Simulation summary

According to AFQMC, SrAsH (P21/m) has an atomization energy per atom of 3.147 eV atom⁻¹. According to DFT (PBEsol), the Au-Pb-Bi compound AuPbBi (P3m1) has a volume per atom of 27.9 A^3/atom. At the r2SCAN meta-GGA level, ordered Mg<sub>0.5</sub>Cd<sub>0.25</sub>Zn<sub>0.25</sub>Te (Cm) (+1.5% uniaxial strain along [010]) shows an a of 16.71 Å, a b lattice parameter of 4.588 Å, a c of 7.778 Å, a D<sub>calc</sub> of 4.634 g/cm^3, an avg. NN distance r<sub>NN</sub> of 2.735 Å and a smallest first-neighbour distance of tellurium of 2.672 Å. According to DFT (PBEsol), MoRu2Ni (P4/mmm) has a C13 of 243.8 GPa, a C33 of 432.5 GPa, a C44 of 197.1 GPa, a Hill-averaged Poisson ratio of 0.278, a polycrystalline P-wave velocity of 6.740 km/s and a speed of sound (shear waves, polycrystal) of 3.739 km/s.